Calculated properties

Br4 O12 Pb6 Te4 in C2/m, No. 12
functional: DFT (r2SCAN)
electrons per atom (filled shells, Pb 6s): 1.9
band centre from the valence band top (filled shells, Pb 6s): -5.49 eV
electrons per atom (filled shells, Pb 6p): 0.9
band centre from the valence band top (filled shells, Pb 6p): -2.90 eV
electrons per atom (filled shells, Te 5s): 1.4
band centre from the valence band top (filled shells, Te 5s): -8.69 eV

Bi1 Cs1 Pb1 Te3 in P21/m, No. 11
functional: r2SCAN+rVV10
electrons per atom (filled shells, Cs 5p): 6.0
band centre from the valence band top (filled shells, Cs 5p): -9.03 eV
electrons per atom (filled shells, Pb 6s): 1.8
band centre from the valence band top (filled shells, Pb 6s): -8.04 eV
electrons per atom (filled shells, Pb 6p): 2.1
electrons per atom (filled shells, Bi 6s): 2.0

C13H9N7O8S2Zn in C2/c, No. 15
functional: r2SCAN+rVV10
electrons per atom (filled shells, N 2p): 3.1
band centre from the valence band top (filled shells, N 2p): -5.92 eV
electrons per atom (filled shells, H 1s): 0.6
band centre from the valence band top (filled shells, H 1s): -6.83 eV
electrons per atom (filled shells, S 3p): 3.7
band centre from the valence band top (filled shells, S 3p): -3.64 eV

Np1 Rb3 S8 Tb3 in R-3m, No. 166
functional: r2SCAN+rVV10
electrons per atom (filled shells, Rb 4p): 6.0
band centre from the valence band top (filled shells, Rb 4p): -10.62 eV
electrons per atom (filled shells, Tb 5d): 1.8
electrons per atom (filled shells, Np 6d): 2.3
electrons per atom (filled shells, Np 5f): 3.9
band centre from the valence band top (filled shells, Np 5f): -0.79 eV

Ag4 Lu1 in I4/m, No. 87
functional: DFT (r2SCAN)
electrons per atom (filled shells, Lu 5d): 2.4
band centre from the Fermi level (filled shells, Lu 5d): -2.66 eV
electrons per atom (filled shells, Lu 4f): 14
band centre from the Fermi level (filled shells, Lu 4f): -5.37 eV
electrons per atom (filled shells, Ag 4d): 9.8
band centre from the Fermi level (filled shells, Ag 4d): -5.11 eV

In1 Na1 O6 Te2 in Pbca, No. 61
functional: DFT (r2SCAN)
electrons per atom (filled shells, Te 5p): 1.9
band centre from the valence band top (filled shells, Te 5p): -4.04 eV
electrons per atom (filled shells, O 2p): 5.0
band centre from the valence band top (filled shells, O 2p): -2.45 eV

F7 Hf1 K1 Pd1 in Pnna, No. 52
functional: DFT (r2SCAN)
electrons per atom (filled shells, F 2p): 5.6
band centre from the valence band top (filled shells, F 2p): -3.58 eV

Cu1 Fe1 Zr2 in P4/mmm, No. 123
functional: DFT (r2SCAN)
electrons per atom (filled shells, Zr 4d): 3.2
band centre from the Fermi level (filled shells, Zr 4d): -2.02 eV
electrons per atom (filled shells, Fe 3d): 6.8
band centre from the Fermi level (filled shells, Fe 3d): -1.74 eV
electrons per atom (filled shells, Cu 3d): 9.6
band centre from the Fermi level (filled shells, Cu 3d): -3.43 eV

C17H16ClN2O2P in P-1, No. 2
functional: r2SCAN+rVV10
electrons per atom (filled shells, C 2p): 2.8
band centre from the valence band top (filled shells, C 2p): -4.81 eV
electrons per atom (filled shells, H 1s): 0.6
band centre from the valence band top (filled shells, H 1s): -6.18 eV
electrons per atom (filled shells, P 3p): 1.6
band centre from the valence band top (filled shells, P 3p): -5.40 eV

Fr4TlSbCl12 in P4/mmm
functional: r2SCAN+rVV10
electrons per atom (filled shells, Tl 6s): 1.0
band centre from the valence band top (filled shells, Tl 6s): -5.35 eV
electrons per atom (filled shells, Tl 6p): 1.4
electrons per atom (filled shells, Sb 5s): 1.3
band centre from the valence band top (filled shells, Sb 5s): -11.14 eV
electrons per atom (filled shells, Sb 5p): 2.2

Au6 Hf2 Mg1 in C2/m, No. 12
functional: DFT (r2SCAN)
electrons per atom (filled shells, Hf 5d): 3.2
band centre from the Fermi level (filled shells, Hf 5d): -3.10 eV
electrons per atom (filled shells, Au 5d): 9.6
band centre from the Fermi level (filled shells, Au 5d): -5.14 eV

C15H13Cl3EuN3O in P-1, No. 2
functional: r2SCAN+rVV10
electrons per atom (filled shells, Eu 4f): 6.2
band centre from the valence band top (filled shells, Eu 4f): -1.27 eV
electrons per atom (filled shells, C 2p): 2.8
band centre from the valence band top (filled shells, C 2p): -4.90 eV
electrons per atom (filled shells, O 2p): 5.0
band centre from the valence band top (filled shells, O 2p): -4.44 eV

C28H24CoN6O8 in P-1, No. 2
functional: r2SCAN+rVV10
electrons per atom (filled shells, C 2p): 2.5
band centre from the valence band top (filled shells, C 2p): -5.77 eV
electrons per atom (filled shells, O 2p): 4.8
band centre from the valence band top (filled shells, O 2p): -4.49 eV

Fe2 S3 Sb1 in Pm, No. 6
functional: DFT (r2SCAN)
electrons per atom (filled shells, Fe 3d): 6.8
band centre from the Fermi level (filled shells, Fe 3d): -2.32 eV
electrons per atom (filled shells, Sb 5s): 1.7
band centre from the Fermi level (filled shells, Sb 5s): -9.80 eV
electrons per atom (filled shells, Sb 5p): 3.0
band centre from the Fermi level (filled shells, Sb 5p): -4.20 eV

Ge1 O1 Pt1 Sc4 in Cmcm, No. 63
functional: DFT (r2SCAN)
electrons per atom (filled shells, Sc 3d): 1.8
band centre from the Fermi level (filled shells, Sc 3d): -2.34 eV
electrons per atom (filled shells, Pt 5d): 9.0
band centre from the Fermi level (filled shells, Pt 5d): -3.61 eV
electrons per atom (filled shells, Ge 4s): 1.4
band centre from the Fermi level (filled shells, Ge 4s): -8.84 eV

C2 N1 O3 Sc6 in C2/m, No. 12
functional: DFT (r2SCAN)
electrons per atom (filled shells, N 2p): 4.3
band centre from the Fermi level (filled shells, N 2p): -4.10 eV

Bi2 Nb1 Ti8 in C2/m, No. 12
functional: DFT (r2SCAN)
electrons per atom (filled shells, Bi 6p): 3.8
band centre from the Fermi level (filled shells, Bi 6p): -3.84 eV

Al4 Mn5 V1 in P4/mmm, No. 123
functional: DFT (r2SCAN)
electrons per atom (filled shells, V 3d): 3.9
band centre from the Fermi level (filled shells, V 3d): -2.10 eV
electrons per atom (filled shells, Mn 3d): 5.8
band centre from the Fermi level (filled shells, Mn 3d): -2.90 eV
electrons per atom (filled shells, Al 3p): 2.5
band centre from the Fermi level (filled shells, Al 3p): -3.90 eV

B10 Ba3 Br2 O17 in C2/c, No. 15
functional: DFT (r2SCAN)
electrons per atom (filled shells, Ba 5p): 6.0
band centre from the valence band top (filled shells, Ba 5p): -11.40 eV
electrons per atom (filled shells, B 2p): 1.1
band centre from the valence band top (filled shells, B 2p): -6.48 eV
electrons per atom (filled shells, O 2p): 5.0
band centre from the valence band top (filled shells, O 2p): -4.45 eV

O4 Pb2 Si1 in P-1, No. 2
functional: DFT (r2SCAN)
electrons per atom (filled shells, O 2p): 5.1
band centre from the valence band top (filled shells, O 2p): -3.07 eV

Ag4 Ba2 In3 Sn1 in P-4m2, No. 115
functional: DFT (r2SCAN)
electrons per atom (filled shells, Ba 5p): 6.0
band centre from the Fermi level (filled shells, Ba 5p): -13.83 eV
electrons per atom (filled shells, Ag 4d): 9.8
band centre from the Fermi level (filled shells, Ag 4d): -5.01 eV
electrons per atom (filled shells, In 5s): 1.5
band centre from the Fermi level (filled shells, In 5s): -5.38 eV

NaMnBr2Cl in Cmcm
functional: r2SCAN+U+rVV10
electrons per atom (filled shells, Mn 3d): 5.2
band centre from the valence band top (filled shells, Mn 3d): -3.10 eV
electrons per atom (filled shells, Br 4p): 5.6
band centre from the valence band top (filled shells, Br 4p): -1.94 eV
electrons per atom (filled shells, Cl 3p): 5.7
band centre from the valence band top (filled shells, Cl 3p): -2.48 eV

Al9 Ru2 in P21/c, No. 14
functional: DFT (r2SCAN)
electrons per atom (filled shells, Ru 4d): 7.8
band centre from the Fermi level (filled shells, Ru 4d): -2.67 eV
electrons per atom (filled shells, Al 3p): 2.0
band centre from the Fermi level (filled shells, Al 3p): -3.69 eV

ScCrAs2 in R-3m
functional: DFT (r2SCAN)
electrons per atom (filled shells, As 4p): 4.0
band centre from the Fermi level (filled shells, As 4p): -3.22 eV